Computed values

PBEsol ΔSCF on r2SCAN+rVV10 geometries predicts that a surface Zn atom (bonded to 3 O, and to Cl of the adsorbate; 1.7 Å below the adsorbate-free surface's top heavy atom) beside reacted SiCl4 (split into Cl3Si (on O and Zn) and Cl (on Ga)) on pristine surface of amorphous InGaZnO4 (adsorbate coverage of 0.86 per nm²) (remark: its lab check passed, but had no case like this; one small patch, and a learned potential made the glass; its calibration, in a metal, may not carry over; other products may be lower) has a binding energy Eb of the zinc 2p3/2 level with respect to the vacuum level of the surface without adsorbates (calibrated to one measured line) of 1027.47 eV.
HSE06 ΔSCF on r2SCAN+rVV10 geometries predicts that a surface Zn atom (bonded to 3 O, and to Cl of the adsorbate; 1.4 Å below the adsorbate-free surface's top heavy atom; one of 3 alike) beside reacted BCl3 (split into BCl (on O) and 2 × Cl (on Zn)) on hydroxylated wurtzite ZnO(0001) surface with 5.6 OH per nm² in bridge sites (adsorbate coverage of 0.92 per nm²) (remark: its lab check passed, but had no case like this; the slab has an unscreened polarization field; the slab's own field lowers the top's lines by roughly 0.2 eV against the substrate's; its calibration, in a metal, may not carry over; other products may be lower) has a binding energy Eb of the zinc 2p3/2 level with respect to the vacuum level of the surface without adsorbates (calibrated to one measured line) of 1024.54 eV.